Calculated properties

When crystalline W3Ti on amorphous HfO2 with 7 O/nm² between them is calculated with r²SCAN (remark: a learned potential made the glass; this method failed its lab check), the EWF is 4.245 eV.
When a crystalline CrPd gate electrode on a-HfO2, interfacial oxygen 7 nm⁻² is calculated with r²SCAN (remark: a learned potential made the glass; this method failed its lab check), the EWF is 5.248 eV.
When a crystalline W3Ta gate electrode on a-ZrO2, interfacial oxygen 7 nm⁻² is calculated with r²SCAN (remark: a learned potential made the glass; this method failed its lab check), the EWF is 4.228 eV.
When a crystalline Hf3TaN4 gate electrode on a-HfSiO4, interfacial oxygen 4.5 nm⁻² is calculated with r²SCAN (remark: a learned potential made the glass; this method failed its lab check), the EWF is 4.315 eV.
When a crystalline CuW gate electrode on a-ZrO2, interfacial oxygen 4.5 nm⁻² is calculated with r²SCAN (remark: a learned potential made the glass; this method failed its lab check), the EWF is 4.372 eV.
When a crystalline IrOs gate electrode on a-Al2O3, interfacial oxygen 4.5 nm⁻² is calculated with r²SCAN (remark: a learned potential made the glass; this method failed its lab check), the EWF is 5.706 eV.
We ran r²SCAN on a Hf3Cu gate electrode on a-ZrO2 (remark: a learned potential made the glass; this method failed a lab check: effective work function on HfO₂) and found that its EWF is 3.676 eV.
We ran r²SCAN on a Ni3Ru gate electrode on a-HfSiO4 (remark: a learned potential made the glass; this method failed a lab check: effective work function on HfO₂) and found that its EWF is 4.673 eV.
We ran r²SCAN on an Ir3Co gate electrode on a-ZrO2 (remark: a learned potential made the glass; this method failed a lab check: effective work function on HfO₂) and found that its EWF is 4.839 eV.
We ran r²SCAN on a largely disordered AlIr gate electrode on a-Al2O3, interfacial oxygen 2 nm⁻² (remark: a learned potential made the glass; this method failed its lab check) and found that its EWF is 4.766 eV.
When a crystalline WN gate electrode on a-ZrO2, interfacial oxygen 4.5 nm⁻² is calculated with r²SCAN (remark: a learned potential made the glass; this method failed its lab check), the EWF is 4.595 eV.
When crystalline TaZrC2 on amorphous HfO2 with 7 O/nm² between them is calculated with r²SCAN (remark: a learned potential made the glass; this method failed its lab check), the EWF is 3.800 eV.
When a crystalline MoZrC2 gate electrode on a-HfO2, interfacial oxygen 7 nm⁻² is calculated with r²SCAN (remark: a learned potential made the glass; this method failed its lab check), the EWF is 4.207 eV.
When an AlSr gate electrode on a-HfO2 is calculated with r²SCAN (remark: a learned potential made the glass; this method failed a lab check: effective work function on HfO₂), the EWF is 3.300 eV.
When a crystalline V3YN4 gate electrode on a-ZrO2 is calculated with r²SCAN (remark: a learned potential made the glass; this method failed its lab check), the EWF is 3.670 eV.
When a crystalline Ir gate electrode on a-ZrO2 is calculated with r²SCAN (remark: a learned potential made the glass; this method failed its lab check), the EWF is 5.012 eV.